First-principles data

Crystal, Symmetry, Case, experiment, Theory, Remark, E_f [eV/atom]
Al2SeS, No. 187, -, -, PBE+D3(BJ), -, -0.78
LiSiNO, No. 29, -, -, MACE-MPA-0 (machine-learned potential), -, -1.96
Mn5Si3-type Zr5Si3, -, -, formation enthalpy = -614.2 kJ/mol (hexagonal), PBE, -, -0.83
PtNi3GeSi3, Pm, -, -, PBE, doubtful: it includes the strain energy of another functional's geometry, -0.45
Ta2LiCsO6, No. 25, -, -, SevenNet-0+D3(BJ) (machine-learned potential), doubtful: it relaxed to a cell whose proportions differ from the given one's by over 8%, -2.62
ScSb3Te6, -, 2D form, -, PET-OMAD-S (machine-learned potential), -, -0.37
TiSnPb2O6, No. 160, -, -, PBEsol, -, -1.93
Rh3NdC, No. 221, -, -, SevenNet-l3i5 (machine-learned potential), -, -0.43
SrMgSe2, R-3m, -, -, PBEsol, -, -1.62
tetragonal hafnium(IV) oxide, -, -, "HfO2 (phase not stated): formation enthalpy = -1114 kJ/mol, or -3.849 eV/atom (298 K)", WC, doubtful: it includes the strain energy of another functional's geometry, -3.60
MgCd4Se5, No. 119, -, -, PBEsol+D3(BJ), -, -0.63
Sc3Ti2N3O4, Immm, -, -, PBEsol, -, -2.32
IrSrCa2O6, No. 225, -, -, MACE-MPA-0 (machine-learned potential), -, -1.96
InI (indium monoiodide), -, 2D form, -, SevenNet-0 (machine-learned potential), -, -0.57
Hf2SnSrO6, No. 123, -, -, PBE, doubtful, -2.91
IrMo2ZrSi4, No. 6, -, -, PBEsol, -, -0.44
Ca3AsTaO7, No. 107, -, -, LDA, doubtful: it includes the strain energy of another functional's geometry, -2.91
CuGeSSe, No. 31, -, -, rev-vdW-DF2, -, -0.25
Fe2Rb2Si2O7, No. 162, -, -, PBE+U, -, -2.25
PdSi (palladium monosilicide), No. 216, -, PdSi (Pnma): formation enthalpy = -57.8 kJ/mol, LDA, -, -0.02
MoWO6, No. 129, P4/nmm order with 33% unlike pairs, -, PBEsol, -, -2.08
TiSiC2, No. 156, -, -, WC, doubtful: it includes the strain energy of another functional's geometry, -0.12
PbMg5S3Se3, Cm, -, -, PET-MAD-S 1.6+D3(BJ) (machine-learned potential), -, -1.38
V3Nb2HfN6, No. 156, -, -, SevenNet-0 (machine-learned potential), -, -1.07